Formula & System & Method & Remark & Result \\
\hline
two-atom system of uncharged Mn and Cd in free space & spin-polarized (unrestricted), lowest state found & scalar-relativistic LDA & unlike r2SCAN's & number of excess majority-spin electrons at a distance of 0.7 Å 1; number of excess majority-spin electrons at a distance of 0.8 Å 1; number of excess majority-spin electrons at a distance of 0.9 Å 1; number of excess majority-spin electrons at a distance of 1.3 Å 3; number of excess majority-spin electrons at a distance of 1.5 Å 3; number of excess majority-spin electrons at a distance of 1.6 Å 3 \\
an isolated pair of neutral Ar and As atoms & lowest electronic state found, spin-unrestricted & scalar-relativistic r2SCAN & - & number of excess majority-spin electrons at a distance of 1.8 Å 1; number of excess majority-spin electrons at a distance of 2 Å 1; number of excess majority-spin electrons at a distance of 2.2 Å 1; number of excess majority-spin electrons at a distance of 2.4 Å 3; number of excess majority-spin electrons at a distance of 2.6 Å 3; number of excess majority-spin electrons at a distance of 2.8 Å 3 \\
two-atom system of uncharged Si and V in free space & spin-polarized (unrestricted), lowest state found & scalar-relativistic PBE0 & unlike r2SCAN's & number of excess majority-spin electrons at a distance of 0.8 Å 1 \\
two-atom system of uncharged O and Ga in free space & spin-polarized (unrestricted), lowest state found & scalar-relativistic r2SCAN & - & number of excess majority-spin electrons at a distance of 0.4 Å 1; number of excess majority-spin electrons at a distance of 0.45 Å 1; number of excess majority-spin electrons at a distance of 0.5 Å 1; number of excess majority-spin electrons at a distance of 0.6 Å 1; number of excess majority-spin electrons at a distance of 0.7 Å 1; number of excess majority-spin electrons at a distance of 0.8 Å 1 \\
an isolated pair of neutral Cl and Ag atoms & lowest electronic state found, spin-unrestricted & scalar-relativistic r2SCAN & - & number of excess majority-spin electrons at a distance of 2 Å 0.00 \\
two-atom system of uncharged Ca and Hf in free space & spin-polarized (unrestricted), lowest state found & scalar-relativistic MP2 & unlike r2SCAN's & number of excess majority-spin electrons at a distance of 1.8 Å 0.00; number of excess majority-spin electrons at a distance of 2 Å 0.00 \\
an isolated pair of neutral N and Re atoms & lowest electronic state found, spin-unrestricted & scalar-relativistic r2SCAN & - & number of excess majority-spin electrons at a distance of 0.2 Å 0.00; number of excess majority-spin electrons at a distance of 0.25 Å 0.00; number of excess majority-spin electrons at a distance of 0.3 Å 0.00; number of excess majority-spin electrons at a distance of 0.35 Å 0.00; number of excess majority-spin electrons at a distance of 0.4 Å 0.00; number of excess majority-spin electrons at a distance of 0.45 Å 0.00 \\
an isolated pair of neutral Ga and Au atoms & lowest electronic state found, spin-unrestricted & scalar-relativistic ωB97M-V & unlike r2SCAN's & number of excess majority-spin electrons at a distance of 1.2 Å 0.00 \\
two-atom system of uncharged S and Ir in free space & spin-polarized (unrestricted), lowest state found & scalar-relativistic LDA & unlike r2SCAN's & number of excess majority-spin electrons at a distance of 1.1 Å 1; number of excess majority-spin electrons at a distance of 1.8 Å 1 \\
two-atom system of uncharged Zn and Cd in free space & spin-polarized (unrestricted), lowest state found & scalar-relativistic LDA & unlike r2SCAN's & number of excess majority-spin electrons at a distance of 1.4 Å 0.00 \\
two-atom system of uncharged Y and Re in free space & spin-polarized (unrestricted), lowest state found & scalar-relativistic r2SCAN & spin-contaminated, so the true ground state's may differ & number of excess majority-spin electrons at a distance of 2 Å 2; number of excess majority-spin electrons at a distance of 2.2 Å 2 \\
an isolated pair of neutral Cr and Ta atoms & lowest electronic state found, spin-unrestricted & scalar-relativistic r2SCAN & - & number of excess majority-spin electrons at a distance of 0.3 Å 3; number of excess majority-spin electrons at a distance of 0.35 Å 3; number of excess majority-spin electrons at a distance of 0.4 Å 3; number of excess majority-spin electrons at a distance of 0.45 Å 1; number of excess majority-spin electrons at a distance of 0.5 Å 1; number of excess majority-spin electrons at a distance of 0.6 Å 1 \\
two-atom system of uncharged H and Zr in free space & spin-polarized (unrestricted), lowest state found & scalar-relativistic r2SCAN & - & number of excess majority-spin electrons at a distance of 0.25 Å 5; number of excess majority-spin electrons at a distance of 0.3 Å 5; number of excess majority-spin electrons at a distance of 0.35 Å 5; number of excess majority-spin electrons at a distance of 0.4 Å 5; number of excess majority-spin electrons at a distance of 0.45 Å 3; number of excess majority-spin electrons at a distance of 0.5 Å 3 \\
an isolated pair of neutral Ga and Lu atoms & lowest electronic state found, spin-unrestricted & scalar-relativistic r2SCAN & spin-contaminated, so the true ground state's may differ & number of excess majority-spin electrons at a distance of 0.35 Å 2; number of excess majority-spin electrons at a distance of 2 Å 2; number of excess majority-spin electrons at a distance of 2.2 Å 2 \\
two-atom system of uncharged Li and Ti in free space & spin-polarized (unrestricted), lowest state found & scalar-relativistic PBE0 & unlike r2SCAN's & number of excess majority-spin electrons at a distance of 1.1 Å 1 \\
an isolated pair of neutral C and La atoms & lowest electronic state found, spin-unrestricted & scalar-relativistic r2SCAN & - & number of excess majority-spin electrons at a distance of 0.45 Å 1; number of excess majority-spin electrons at a distance of 0.5 Å 1; number of excess majority-spin electrons at a distance of 0.6 Å 1; number of excess majority-spin electrons at a distance of 0.7 Å 1; number of excess majority-spin electrons at a distance of 0.8 Å 1; number of excess majority-spin electrons at a distance of 0.9 Å 1 \\
two-atom system of uncharged I and Os in free space & spin-polarized (unrestricted), lowest state found & scalar-relativistic Hartree-Fock & unlike r2SCAN's & number of excess majority-spin electrons at a distance of 0.6 Å 3; number of excess majority-spin electrons at a distance of 0.7 Å 3; number of excess majority-spin electrons at a distance of 1.2 Å 1; number of excess majority-spin electrons at a distance of 1.5 Å 3; number of excess majority-spin electrons at a distance of 2.2 Å 5; number of excess majority-spin electrons at a distance of 2.4 Å 5 \\
an isolated pair of neutral Nb and Bi atoms & lowest electronic state found, spin-unrestricted & scalar-relativistic r2SCAN & - & number of excess majority-spin electrons at a distance of 1.6 Å 4; number of excess majority-spin electrons at a distance of 1.8 Å 4; number of excess majority-spin electrons at a distance of 2 Å 2; number of excess majority-spin electrons at a distance of 2.2 Å 2 \\
two-atom system of uncharged Ar and V in free space & spin-polarized (unrestricted), lowest state found & scalar-relativistic r2SCAN & - & number of excess majority-spin electrons at a distance of 1.1 Å 5; number of excess majority-spin electrons at a distance of 1.2 Å 3; number of excess majority-spin electrons at a distance of 1.3 Å 5; number of excess majority-spin electrons at a distance of 1.4 Å 5; number of excess majority-spin electrons at a distance of 1.5 Å 5; number of excess majority-spin electrons at a distance of 1.6 Å 5 \\
an isolated pair of neutral P and Zr atoms & lowest electronic state found, spin-unrestricted & scalar-relativistic CCSD(T) & unlike r2SCAN's & number of excess majority-spin electrons at a distance of 1 Å 1; number of excess majority-spin electrons at a distance of 1.3 Å 1; number of excess majority-spin electrons at a distance of 1.4 Å 1; number of excess majority-spin electrons at a distance of 1.5 Å 1 \\
two-atom system of uncharged K and V in free space & spin-polarized (unrestricted), lowest state found & scalar-relativistic CCSD(T) & less sure, as one determinant describes the pair poorly; unlike r2SCAN's & number of excess majority-spin electrons at a distance of 2 Å 4; number of excess majority-spin electrons at a distance of 2.2 Å 4 \\
two-atom system of uncharged Co and Os in free space & spin-polarized (unrestricted), lowest state found & scalar-relativistic CCSD(T) & unlike r2SCAN's & number of excess majority-spin electrons at a distance of 1 Å 1; number of excess majority-spin electrons at a distance of 1.5 Å 1 \\
two-atom system of uncharged Ni and Cd in free space & spin-polarized (unrestricted), lowest state found & scalar-relativistic ωB97M-V & unlike r2SCAN's & number of excess majority-spin electrons at a distance of 0.3 Å 2; number of excess majority-spin electrons at a distance of 1.8 Å 2 \\
two-atom system of uncharged Rh and Cd in free space & spin-polarized (unrestricted), lowest state found & scalar-relativistic r2SCAN & - & number of excess majority-spin electrons at a distance of 0.8 Å 1; number of excess majority-spin electrons at a distance of 0.9 Å 1; number of excess majority-spin electrons at a distance of 1.3 Å 1; number of excess majority-spin electrons at a distance of 1.4 Å 1; number of excess majority-spin electrons at a distance of 1.5 Å 1; number of excess majority-spin electrons at a distance of 1.6 Å 1 \\
an isolated pair of neutral Mg and As atoms & lowest electronic state found, spin-unrestricted & scalar-relativistic r2SCAN & - & number of excess majority-spin electrons at a distance of 0.2 Å 3; number of excess majority-spin electrons at a distance of 0.25 Å 1; number of excess majority-spin electrons at a distance of 0.3 Å 1; number of excess majority-spin electrons at a distance of 0.35 Å 1; number of excess majority-spin electrons at a distance of 0.4 Å 1; number of excess majority-spin electrons at a distance of 0.45 Å 1 \\
two-atom system of uncharged Na and P in free space & spin-polarized (unrestricted), lowest state found & scalar-relativistic CCSD(T) & unlike r2SCAN's & number of excess majority-spin electrons at a distance of 0.15 Å 0.00; number of excess majority-spin electrons at a distance of 1.6 Å 0.00 \\
two-atom system of uncharged Mg and Ti in free space & spin-polarized (unrestricted), lowest state found & scalar-relativistic r2SCAN & spin-contaminated, so the true ground state's may differ & number of excess majority-spin electrons at a distance of 1.3 Å 4; number of excess majority-spin electrons at a distance of 1.4 Å 4; number of excess majority-spin electrons at a distance of 1.8 Å 4 \\
two-atom system of uncharged Co and La in free space & spin-polarized (unrestricted), lowest state found & scalar-relativistic MP2 & unlike r2SCAN's & number of excess majority-spin electrons at a distance of 0.6 Å 2 \\
two-atom system of uncharged Cr and Cs in free space & spin-polarized (unrestricted), lowest state found & scalar-relativistic LDA & unlike r2SCAN's & number of excess majority-spin electrons at a distance of 1.8 Å 3 \\
two-atom system of uncharged Cl and Br in free space & spin-polarized (unrestricted), lowest state found & scalar-relativistic r2SCAN & - & number of excess majority-spin electrons at a distance of 1.8 Å 0.00; number of excess majority-spin electrons at a distance of 2 Å 0.00 \\
two-atom system of uncharged He and Os in free space & spin-polarized (unrestricted), lowest state found & scalar-relativistic r2SCAN & spin-contaminated, so the true ground state's may differ & number of excess majority-spin electrons at a distance of 0.8 Å 0.00; number of excess majority-spin electrons at a distance of 0.9 Å 0.00; number of excess majority-spin electrons at a distance of 1 Å 0.00; number of excess majority-spin electrons at a distance of 1.1 Å 0.00; number of excess majority-spin electrons at a distance of 1.2 Å 0.00; number of excess majority-spin electrons at a distance of 1.5 Å 2 \\
an isolated pair of neutral Si and La atoms & lowest electronic state found, spin-unrestricted & scalar-relativistic ωB97M-V & unlike r2SCAN's & number of excess majority-spin electrons at a distance of 0.25 Å 5; number of excess majority-spin electrons at a distance of 0.3 Å 5 \\